Calculated properties

Q: What does PBEsol give for S in place of Cu at a Σ5 symmetric tilt grain boundary in FCC Cu (boundary plane (210), tilt axis [001]) (one S atom per 0.14 nm² of boundary, pulled along its normal at 0 K with the lateral lattice held, 30-site bicrystal 3.6 Å across at its narrowest with boundaries 12 Å apart, strain counted from the clean bicrystal's length, tension positive)?
A: The axial stress at an applied strain of 0% is -1.8 GPa, the axial stress at an applied strain of 3% is 3.5 GPa, the axial stress at an applied strain of 6% is 7.4 GPa and the axial stress at an applied strain of 6.75% is 7.5 GPa.